Simulation summary

CoIrAsO6 (P-31c, No. 163) by r2SCAN+U (remark: without LO-TO splitting) => highest optical phonon frequency at Γ 703 cm-1
Sr2YZrO6 (P21/c, No. 14) by r²SCAN (remark: without LO-TO splitting) => highest optical phonon frequency at Γ 700 cm-1
SrSiN2 (P21/c) by r²SCAN (remark: without LO-TO splitting) => highest optical phonon frequency at Γ 1087 cm-1
Li2TaO3 (C2/m) by r²SCAN (remark: without LO-TO splitting) => highest optical phonon frequency at Γ 692 cm-1
PbSn3Te4 (Cmmm, No. 65) by r2SCAN+rVV10 (remark: has imaginary modes; without LO-TO splitting) => highest optical phonon frequency at Γ 119 cm-1
Sr2Pt3O8 (R-3m, No. 166) by r²SCAN (remark: without LO-TO splitting) => highest optical phonon frequency at Γ 620 cm-1
Cu2Nb8O21 (C2/m, No. 12) by r²SCAN (remark: without LO-TO splitting) => highest optical phonon frequency at Γ 906 cm-1
RbAuI3 (C2/m, No. 12) by r2SCAN+rVV10 (remark: without LO-TO splitting) => highest optical phonon frequency at Γ 192 cm-1
CuMgScSe3 (Cmcm, No. 63) by r²SCAN (remark: without LO-TO splitting) => highest optical phonon frequency at Γ 286 cm-1
HgInPSe (R3m, No. 160) by r2SCAN+rVV10 (remark: without LO-TO splitting) => highest optical phonon frequency at Γ 307 cm-1
RuNbO4 (I41md, No. 109) by r²SCAN (remark: without LO-TO splitting) => highest optical phonon frequency at Γ 798 cm-1
Zn2In2S5 (R3m, No. 160) by r2SCAN+rVV10 (remark: without LO-TO splitting) => highest optical phonon frequency at Γ 401 cm-1
I-phase Cu2MoS4 by r2SCAN+rVV10 (remark: without LO-TO splitting) => highest optical phonon frequency at Γ 456 cm-1
CoMnCrO4 (P4122, No. 91) by r2SCAN+U (remark: without LO-TO splitting) => highest optical phonon frequency at Γ 675 cm-1
Ag2MgSnTe4 (I-42m, No. 121) by r2SCAN+rVV10 (remark: without LO-TO splitting) => highest optical phonon frequency at Γ 255 cm-1
SrZnSnF6 (P312, No. 149) by r²SCAN (remark: has imaginary modes; without LO-TO splitting) => highest optical phonon frequency at Γ 412 cm-1
thiogallate-type CdAl2Se4 by r2SCAN+rVV10 (remark: without LO-TO splitting) => highest optical phonon frequency at Γ 379 cm-1
Cu3Ag (P4/nmm, No. 129) by r²SCAN (remark: without LO-TO splitting) => highest optical phonon frequency at Γ 244 cm-1
Rb2NaVOF5 (I4mm, No. 107) by r2SCAN+U (remark: without LO-TO splitting) => highest optical phonon frequency at Γ 927 cm-1
KZn(BH4)Cl2 (P21/m) by r²SCAN (remark: has imaginary modes; without LO-TO splitting) => highest optical phonon frequency at Γ 2561 cm-1
AgPdGaO4 (Imma, No. 74) by r²SCAN (remark: without LO-TO splitting) => highest optical phonon frequency at Γ 642 cm-1
RbMgP (P4/nmm, No. 129) by r2SCAN+rVV10 (remark: without LO-TO splitting) => highest optical phonon frequency at Γ 341 cm-1
SrAgAsO4 (Cmcm, No. 63) by r²SCAN (remark: has imaginary modes; without LO-TO splitting) => highest optical phonon frequency at Γ 834 cm-1
Ta5AuS (F-43m) by r²SCAN (remark: without LO-TO splitting) => highest optical phonon frequency at Γ 340 cm-1